Calculated properties

crystal & case & functional & remark & Hirshfeld charge on the Ta atom [e] & Hirshfeld charge on the trimethylsilylmethyl ligand [e] & Hirshfeld charge on each Cl atom [e] & Hirshfeld spin population on the Ta atom & Hirshfeld spin population on the trimethylsilylmethyl ligand & lowest Hirshfeld spin population on one Cl atom \\
\hline
gaseous Ta(CH2SiMe3)Cl4⁺ & doublet, cation of: tetrachloro(trimethylsilylmethyl)tantalum & ωB97X-D3(BJ) & the ion is at best metastable & 0.68 & 0.30 & 0.01 & 0.12 & 0.76 & 0.01 \\